DFT results

Rb₂InWF₆ in Fm3̄m, no. 225
functional: r2SCAN+U
W-site μ_spin magnitude (incl. SOC): 1.48 μB

RbCeMnS₃ in Cmcm, no. 63
functional: r2SCAN+rVV10
CBM effective mass: 4.70 m_0

TaZn₈ in I4/mmm, no. 139
functional: r2SCAN
interband part of Im ε(ω) at a photon energy of 0.5 eV: 61
interband part of Im ε(ω) at a photon energy of 0.75 eV: 32
interband part of Im ε(ω) at a photon energy of 1 eV: 22
interband part of Im ε(ω) at a photon energy of 1.25 eV: 27
interband part of Im ε(ω) at a photon energy of 1.5 eV: 36
interband part of Im ε(ω) at a photon energy of 2 eV: 29

BaGeTeO₆ in P312, no. 149
functional: r2SCAN shifted to the HSE06 gap
zero-frequency electronic refractive index: 1.79
high-frequency dielectric constant: 3.20
index of refraction n for 589 nm light: 1.81
zero-frequency electronic birefringence Δn(0): 0.023
Δn(589 nm): 0.025
Abbe number Vd: 48

Tl₃AgPu₂O₉ in P3̄m1, no. 164
functional: r2SCAN+U
Pu-site μ_spin magnitude (incl. SOC): 1.28 μB

Sc₃SnB in Pm3̄m, no. 221
functional: r2SCAN
ħω_p (intraband, unscreened): 1.59 eV
energy of the lowest-lying plasmon: 7.61 eV
solar absorptivity of the opaque material: 52 %
visible light transmittance of a 10 nm film: 25 %
interband ε2 averaged over 800–2500 nm: 16

Cs₂PdI₂Cl₄ in I4/mmm, no. 139
functional: r2SCAN+rVV10
band gap pressure coefficient: -129 meV/GPa
calculated volumetric deformation potential of the energy gap: 2.57 eV
calculated V(∂Eg^dir/∂V): 1.74 eV
modulus of hydrostatic compression: 19.9 GPa

SnV₄S₈ in F4̄3m, no. 216
functional: r2SCAN
average Sn Bader charge: 1.58 e
average V Bader charge: 1.50 e
average S Bader charge: -0.95 e

β-sodium lithium sulfate
functional: r2SCAN shifted to the HSE06 gap
index of refraction at 589 nm for light polarized perpendicular to the c-axis: 1.53
refractive index nc at 589 nm: 1.54
observed: refractive index 1.49 (trigonal 3m, in the basal plane), refractive index 1.495 (trigonal 3m, along c)

yellow-phase CsSnI3 in Pnma
functional: r2SCAN+rVV10
Bader volume averaged over Cs sites: 39.2 Å^3
Bader volume averaged over Sn sites: 25.8 Å^3
Bader volume averaged over I sites: 50.6 Å^3

PbIn₂ThTe₄ in P2/m, no. 10
functional: r2SCAN+rVV10
electron m* (∥ b): 0.39 m_0
conduction-band effective mass along the [101] axis: 2.1 m_0
me* at 3° from [101̄]: 44 m_0

K4GdNp3O12 in Im-3m
functional: r2SCAN
atomic volume: 15.7 Å³/atom

Sm₃Ir₄Sn₁₃ in Pm3̄n, no. 223
functional: r2SCAN
shear modulus μ: 55.6 GPa
modulus of elasticity in tension: 141 GPa
Poisson's ratio: 0.26
density ρ: 9.97 g/cm^3
modulus of hydrostatic compression: 99.4 GPa
elastic anisotropy index Aᵁ: 0.11

Bi4Te2O9Br2 in P4mm
functional: r2SCAN+rVV10
average Bi Bader charge: 1.96 e
average Te Bader charge: 2.36 e
average Br Bader charge: -0.69 e
average O Bader charge: -1.24 e

Mn3O5F in P-1
functional: HSE06
size of the largest magnetic moment inside any manganese atomic sphere: 3.36 μB
size of the largest magnetic moment inside any oxygen atomic sphere: 0.11 μB

calcium superoxide in P2/m, no. 10
functional: r2SCAN+rVV10
net magnetization: 0.00 μB/atom